Computed values

1. NaMgLaTeO6 in P21/m, Nb substituting for Te, 1 in 4: DFT-PBEsol (remark: doubtful: the moment doesn't fit the electron count, so bands are partly filled on this k-mesh) total spin magnetic moment of the cell 0.750 Bohr magnetons, largest on-site spin moment 0.110 Bohr magnetons
2. Ba2LaRuS5O in I4mm, no. 107: DFT-PBEsol (remark: not the ground state) formation energy per atom -1.53 eV/atom
3. ordered Ge0.6Si0.4 in I4_1/amd, no. 141: DFT-r2SCAN a-axis length 3.944 Å, c 27.81 Å
4. Hf3Rh2PdGaAl2 in Cm, no. 8, Co-on-Rh substitution, substituted fraction x = 1/6: DFT-HSE06 D(E) averaged from about 0.4 eV below to about 0.4 eV above EF 0.262 states/eV per atom
5. Sc5Si3 in P6_3/mcm, no. 193: PBEsol+SOC D(E) averaged from about 0.4 eV below to about 0.4 eV above EF 0.701 states/eV per atom
6. SrAg2GaSi, (100) film, thickness ≈ 9 Å, indices referred to the ordered cell: DFT-r2SCAN E_vac − EF 3.50 eV
7. ScNbO4 in C2/c, no. 15, (010) surface, 10.5 Å thick layer: MACE-MPA-0 (machine-learned potential) (remark: doubtful: the cells may differ in a second way, such as a distortion that only some of them made, so their differences needn't come from the stated change) E_surf 0.79 J/m^2
8. CaIr2GaSi, (100) film, slab thickness of about 8 Å, indexed in the ordered cell, Ca atoms nearest the surface replaced with La: DFT-PBEsol ⟨dNN⟩ 2.515 Å, z_max − z_min of the atomic positions 6.403 Å, dNN between a substituted site and the rest of the film 3.034 Å
9. CaAg2SnS4 in I-42m, no. 121: DFT-r2SCAN theoretical max. energy gap near EF 1.440 eV, theoretical gap between the highest occupied and lowest unoccupied levels 1.440 eV
10. Be3HgTe2S2 in Cmm2, no. 35: DFT-r2SCAN aggregate shear-wave velocity VS 2.452 km/s, Debye characteristic temperature from elastic data 294.5 K
11. Sc2Se in P-3m1, neutral O interstitial, 27-atom cell: vdW-DF3-opt2 D(E) averaged from about 0.4 eV below to about 0.4 eV above EF 1.012 states/eV per atom
12. La6AgAuO12 in C2/m: SevenNet-0 (machine-learned potential) highest phonon frequency at q = 0 for the cell used in the calculation 549.5 cm^-1